At the MACE-MPA-0 (machine-learned potential) level, La3Y3Au4Zn2 in I4/mmm shows a G_VRH of 19.99 GPa, an E_Hill of 54.30 GPa, a largest normal-mode wavenumber at the simulation cell's Brillouin-zone center of 119.8 cm⁻¹, a mixing energy relative to Y3Au2Zn and La3Au2Zn in the P4/mmm structure of 22.73 meV/atom, a ν_VRH of 0.358 and a longitudinal wave speed cL in a polycrystal of 3.208 km/s.
According to SG4, Nb5Hf2 in R-3m, no. 166 has a volume per atom of 18.5 Å³ per atom.
According to LDA+U, Co4P4Se3S in R3, no. 146 has a static dielectric constant κ of 24.2.
According to HSE06 hybrid DFT, Cs3FrI4 in Cmmm, no. 65 has an average electron effective mass of 0.35 m₀.
According to DFT (PBEsol), Ag3In2GaO6 in C2/m has a computed electronic band gap of 0.35 eV.
According to MACE-MPA-0 (machine-learned potential), CoNi2Cs2S4 in Fmmm, no. 69 (remark: doubtful: it relaxed to a cell whose proportions differ from the given one's by over 8%) has a ΔHf of -0.71 eV per atom.
According to HSE06 hybrid DFT, TiAgAl3 in P3m1 has a ΔHf of -0.01 eV per atom.
At the DFT (PBEsol) level, CdAu5Al in P4/mmm shows a ρ(300 K) of 8.7 μΩ·cm.
At the DFT (PBEsol) level, Sn2GeSe3 in P3m1, no. 156 ((11-20) in-plane biaxial strain of -1.6%) shows a lowest q = 0 optical phonon frequency ν_opt (minus sign if imaginary) of -29.40 cm⁻¹.
At the r2SCAN meta-GGA level, MoCu2 in I4/mmm shows an electronic density of states near the Fermi level (within about 0.2 eV) of 0.592 states/eV per atom, a mean Fermi velocity ⟨vF⟩ of 5.529 10⁵ m/s, a directionally averaged bare plasma frequency of 7.084 eV, an ωp (basal plane) of 7.912 eV, an ωp ∥ c of 5.036 eV and a ⟨ρλ⟩ (orientational average) of 6.717 10⁻¹⁶ Ω m².
At the rVV10 level, Te4As3PI4 in P3m1, no. 156 (under uniaxial strain of +2.4% in the [1-100] direction) (remark: without LO-TO splitting) shows a highest optical phonon frequency at Γ of 237 cm⁻¹.
At the r²SCAN+D3(BJ) level, Mg2VI6 in P-31m (remark: doubtful) shows a directional harmonic mean hole mass ⟨1/mh*⟩⁻¹ of 2.271 m₀.